Simulation summary

Sr8AuIn2 (C2/m, No. 12) by r2SCAN meta-GGA → mean atomic volume 39.8 A^3/atom
NaNb2WO8 (P-1, No. 2) by r2SCAN+U → mean atomic volume 11.9 A^3/atom
La4AsN2 (Cmcm, No. 63) by r2SCAN meta-GGA → mean atomic volume 23.0 A^3/atom
RhIr2B2 (P21/m, No. 11) by r2SCAN meta-GGA → mean atomic volume 11.4 A^3/atom
ZnPuF6·3H2O (P-1) by r2SCAN+U → mean atomic volume 9.7 A^3/atom
BaPdP (P21/c, No. 14) by r2SCAN+rVV10 → mean atomic volume 24.9 A^3/atom
Rb4NaPa3Se8 (R-3m) by r2SCAN+rVV10 → mean atomic volume 31.5 A^3/atom
Rb2TiOs3O12 (C2, No. 5) by r2SCAN meta-GGA → mean atomic volume 14.5 A^3/atom